r²SCAN gives Ga2CuAsSe2 (space group Cmc2_1) an elastic constant C44 of 24.6 GPa, an elastic constant C55 of 26.1 GPa and an elastic constant C66 of 32.9 GPa.
r2SCAN+rVV10 and r2SCAN gives TaCu3Te2Se2 (space group Cmm2) an elastic constant C11 of 88.5 GPa, an elastic constant C12 of 23.2 GPa, an elastic constant C13 of 22.3 GPa, an elastic constant C22 of 68.5 GPa, an elastic constant C23 of 20.1 GPa and an elastic constant C33 of 76.0 GPa.
r²SCAN predicts that CdZnO2 (space group P3m1) has an elastic constant C11 of 148 GPa, an elastic constant C12 of 95.8 GPa, an elastic constant C13 of 101 GPa, an elastic constant C33 of 206 GPa, an elastic constant C44 of 17.6 GPa and an elastic constant C14 of -1.9 GPa.
r2SCAN and HSE06 gives Pt2CuCa7O12 (space group C2) an elastic constant C46 of 10.5 GPa.
r²SCAN gives AlGaZn3Se6 (space group R3) an elastic constant C11 of 78.0 GPa, an elastic constant C12 of 30.5 GPa, an elastic constant C13 of 23.3 GPa, an elastic constant C33 of 108 GPa, an elastic constant C44 of 23.4 GPa and an elastic constant C14 of 0.1 GPa.
r²SCAN predicts that Bi2NbO5F (space group Pca21) has an elastic constant C44 of 40.0 GPa, an elastic constant C55 of 44.1 GPa and an elastic constant C66 of 53.8 GPa.
r²SCAN gives GaCuTeS (space group I2_12_12_1) an elastic constant C44 of 42.3 GPa, an elastic constant C55 of 40.1 GPa and an elastic constant C66 of 45.7 GPa.
r2SCAN+rVV10 and r2SCAN predicts that MgBa2P2 (space group Cmc2_1) has an elastic constant C11 of 85.3 GPa, an elastic constant C12 of 23.1 GPa, an elastic constant C13 of 26.8 GPa, an elastic constant C22 of 64.7 GPa, an elastic constant C23 of 32.5 GPa and an elastic constant C33 of 64.4 GPa.
r²SCAN predicts that lanthanum borogermanate stillwellite (space group P3_1) has an elastic constant C15 of -0.5 GPa.
r²SCAN predicts that Ga2InN3 (space group Cc) has an elastic constant C44 of 78.8 GPa, an elastic constant C55 of 74.3 GPa, an elastic constant C66 of 102 GPa, an elastic constant C15 of 38.7 GPa, an elastic constant C25 of -35.7 GPa and an elastic constant C35 of 0.6 GPa.
r2SCAN and PBEsol+U gives Cr4Se3S3 (space group R3) an elastic constant C15 of 5.2 GPa.
r2SCAN+rVV10 and r2SCAN gives TbKGeS4 (space group P2_1) an elastic constant C44 of 10.0 GPa, an elastic constant C55 of 15.1 GPa, an elastic constant C66 of 18.1 GPa, an elastic constant C15 of -9.7 GPa, an elastic constant C25 of 0.1 GPa and an elastic constant C35 of 0.6 GPa.
r²SCAN predicts that Nb2BaN4 (space group Cc) has an elastic constant C44 of 30.4 GPa, an elastic constant C55 of 31.0 GPa, an elastic constant C66 of 22.3 GPa, an elastic constant C15 of 3.2 GPa, an elastic constant C25 of -3.6 GPa and an elastic constant C35 of -0.2 GPa.
r²SCAN gives cubic sodium thiophosphate an elastic constant C11 of 51.3 GPa, an elastic constant C12 of 14.5 GPa and an elastic constant C44 of 1.2 GPa.
r²SCAN gives low-temperature argyrodite Li6AsS5I an elastic constant C46 of -1.0 GPa.
r2SCAN+U and HSE06 predicts that GaAlCrF6 (space group C2) has an elastic constant C11 of 67.7 GPa, an elastic constant C12 of 41.4 GPa, an elastic constant C13 of 20.0 GPa, an elastic constant C22 of 78.5 GPa, an elastic constant C23 of 19.0 GPa and an elastic constant C33 of 29.6 GPa.
r²SCAN predicts that BaH2TeO2F4 (space group Pmn2_1) has an elastic constant C11 of 71.7 GPa, an elastic constant C12 of 16.7 GPa, an elastic constant C13 of 20.2 GPa, an elastic constant C22 of 76.4 GPa, an elastic constant C23 of 28.6 GPa and an elastic constant C33 of 67.9 GPa.
r²SCAN gives orthorhombic arsenic pentoxide an elastic constant C44 of 74.6 GPa, an elastic constant C55 of 71.0 GPa and an elastic constant C66 of 73.6 GPa.
r²SCAN gives AlN (space group R3m) an elastic constant C11 of 406 GPa, an elastic constant C12 of 144 GPa, an elastic constant C13 of 88.3 GPa, an elastic constant C33 of 444 GPa, an elastic constant C44 of 117 GPa and an elastic constant C14 of 11.9 GPa.
r2SCAN+rVV10 and r2SCAN predicts that CdMgSe2 (space group R3m) has an elastic constant C11 of 78.5 GPa, an elastic constant C12 of 41.8 GPa, an elastic constant C13 of 36.6 GPa, an elastic constant C33 of 82.5 GPa, an elastic constant C44 of 13.4 GPa and an elastic constant C14 of -6.9 GPa.
r2SCAN+U and HSE06 predicts that CrFeLaCaO6 (space group Pc) has an elastic constant C11 of 317 GPa, an elastic constant C12 of 129 GPa, an elastic constant C13 of 131 GPa, an elastic constant C22 of 288 GPa, an elastic constant C23 of 121 GPa and an elastic constant C33 of 309 GPa.
r2SCAN+rVV10 and r2SCAN gives rhombohedral zinc indium sulfide (space group R3m) an elastic constant C11 of 109 GPa, an elastic constant C12 of 49.5 GPa, an elastic constant C13 of 28.5 GPa, an elastic constant C33 of 64.6 GPa, an elastic constant C44 of 13.3 GPa and an elastic constant C14 of -4.2 GPa.
r2SCAN+U and HSE06 gives Fe2LuO4 (space group Pm) an elastic constant C46 of 1.3 GPa.
r²SCAN predicts that Pb3GeO5 (space group P2_1) has an elastic constant C46 of 1.8 GPa.